Al2O3 on the As-terminated In0.5Ga0.5As(001) surface, As atom (bonded to 1 Ga at 2.42 Å, 2 Al at 2.45 to 2.63 Å and 1 In at 2.63 Å; 3.7 Å from the defect's centre; 1.0 Å into the In0.5Ga0.5As from the interface) at a regular As-As bond with added F (charge -1; 0.2 Å into the In0.5Ga0.5As from the interface) in a stack
functional: r²SCAN ΔSCF on HSE06 geometries
remark: atoms' shifts narrowly missed their lab check; one small model of the interface; the alloy is an ordered stand-in; the passivant doesn't stay bonded at the defect
core-level As 3d binding-energy shift (relative to the same atom without the defect): -0.77 eV